{"formula": "NiMn2La2Sb4", "sg": "P4mm", "xc": "the learned potential PET-OMATPES, at its own relaxed structure and not DFT's", "volume in a learned potential, at its own relaxed structure [Å³ per atom]": 24.37, "formation energy in a learned potential, at its own relaxed structures [eV per atom]": -0.777, "energy above rivals in a learned potential, at its own relaxed structures [meV per atom]": 120}
{"formula": "Ba6NiHgSn", "sg": "Immm", "xc": "DFT-r2SCAN", "formation energy [eV/atom]": -0.31}
{"formula": "FeSr4OSe4", "sg": "R-3m", "xc": "DFT-r2SCAN", "largest atomic moment [μB]": 2.83, "magnetisation [T]": 0.00, "lead of parallel spins over the best other order [meV per magnetic atom]": -8}
{"formula": "ReMnSm2O6", "sg": "P2_1/c", "xc": "DFT-HSE06", "formation energy [eV/atom]": -2.64}
{"formula": "ZnAu3", "sg": "P4/mbm", "xc": "DFT-r2SCAN", "bulk modulus [GPa]": 136}
{"formula": "CrFe2TlO6", "sg": "R3", "case": "transition: Curie", "xc": "r2SCAN+U fit to orders, Monte Carlo", "Curie temperature by the fit to orders [K]": 479}
{"formula": "BiIn5AuAg2", "sg": "I-4m2", "xc": "DFT-r2SCAN", "density [g/cm³]": 8.85, "energy above competing phases [meV/atom]": 44, "cohesive energy [eV/atom]": 2.71, "states at Fermi level [per eV per atom]": 0.37}
{"formula": "LaKO2", "sg": "P6_3/mmc", "xc": "r2SCAN+rVV10", "formation energy [eV/atom]": -2.90}